DFT results

Compound & Space group & Functional & Result \\
\hline
MgCu$_2$Al & P6$_3$/mmc & DFT (r2SCAN) & nearest neighbours (Cu–Al) 2.48 Å; nearest neighbours (Mg–Cu) 2.62 Å \\
NaGa(TeO$_3$)$_2$ & Pbca & DFT (r2SCAN) & field gradient Vzz (Na) 0.98 ×10²¹ V/m²; field gradient's asymmetry (Na) 0.94; quadrupole coupling size (Na) 2.47 MHz; highest NQR line (Na) 1.41 MHz; field gradient Vzz (Ga) -3.78 ×10²¹ V/m²; field gradient's asymmetry (Ga) 0.59 \\
CeTh$_3$S$_8$ & I4/mmm & r2SCAN shifted to the HSE06 gap & refractive index at 589 nm (across c) 3.65; refractive index at 589 nm (along c) 3.70 \\
Ca$_2$Rh$_4$GeSb$_3$ & P$\bar{4}$m2 & DFT (r2SCAN) & plasma frequency 3.87 eV; rms Fermi velocity 5.05 ×10⁵ m/s; resistivity times mean free path 17.4 ×10⁻¹⁶ Ω m²; lowest plasma frequency 2.46 eV; highest plasma frequency 4.41 eV; resistivity times mean free path along best axis 13.2 ×10⁻¹⁶ Ω m² \\
rhombohedral CrCl$_3$ & - & r2SCAN+U+rVV10 & other spins edge below the valence band top 0.56 eV; other spins edge above the conduction band bottom 0.93 eV \\
BiCuO(AsO$_4$) & P$\bar{1}$ & DFT (r2SCAN) & elastic constant (C11) 115 GPa; elastic constant (C12) 31.5 GPa; elastic constant (C13) 20.2 GPa; elastic constant (C22) 118 GPa; elastic constant (C23) 32.8 GPa; elastic constant (C33) 76.4 GPa \\
C13H11Br2NO3S2 & P-1 & r2SCAN+rVV10 & mean Bader charge (C) 0.21 e; mean Bader charge (H) 0.17 e; mean Bader charge (O) -1.23 e; mean Bader charge (N) -1.34 e; mean Bader charge (S) 0.25 e; mean Bader charge (Br) -0.06 e \\
LiSrBi & Pnma & r2SCAN shifted to the HSE06 gap+SOC & theoretical onset above band gap 0.44 eV; onset of direct absorption at 10 per μm 1.76 eV; direct absorption at 589 nm 20 per μm; efficiency of an ideal solar cell 0.5 μm thick by direct absorption 13.0 % \\